First-principles data

gaseous c-C3H6, name: cyclopropane
functional: ωB97X-D3(BJ)
vibrational zero-point energy: 2.234 eV

the first transition state in the aqueous cleavage of the Si-O bond of Si(OSi(OH)3)2F-OSi(OH)3 (a cluster model of SiO2) by HF2⁻, 3 further explicit waters, etchant at 1 mol/L, associative path; at this point: Si-F forms and H transfer
functional: ωB97M-V/SMD//B3LYP-D4
Wiberg index of the scissile Si–O bond to the leaving group: 0.64
intrinsic atomic orbital (IAO) charge on the Si center: 1.98 e
partial charge on the leaving oxygen from intrinsic atomic orbital analysis: -1.03 e
Wiberg bond order of the Si–F bond being formed: 0.22

interstitial H in a stack of amorphous Al2O3 between Mo(110) electrodes with 6.2 more O per nm², within the electrode, d = 3.3 Å from interface 1, 8.9×10¹³ cm^-2
functional: LAK
remark: one site in one model; only its sign was checked against measurements
ΔΦB,n (> 0 when the effective work function increases): -0.03 eV

amorphous Si3N4 with 4.3 F and 4.3 NH per nm², reaction N-H* + Ru(tmm)(CO)3 → N-Ru(CO)3(tmm·H)* (Ru(tmm)(CO)3 = tricarbonyl(trimethylenemethane)ruthenium), 1.16 nm² cell, gas at 10 Pa
functional: transition-state theory on ωB97M-V//r²SCAN+rVV10
remark: r2SCAN+rVV10 missed its lab check on sticking probabilities; its edge-sharing tetrahedra may be unusually reactive; one patch of a glass that a learned potential made; the product can fall back, so it assumes a further step that takes 1 s; the saddle may be that of another motion; the slab has a lower form
log10 of net reaction events per site per second at 150 °C, disregarding competing reactions: -12.6
log10 of net reaction events per site per second at 250 °C, disregarding competing reactions: -10.5
log10 of net reaction events per site per second at 350 °C, disregarding competing reactions: -10.5
log10 of net reaction events per site per second at 450 °C, disregarding competing reactions: -10.9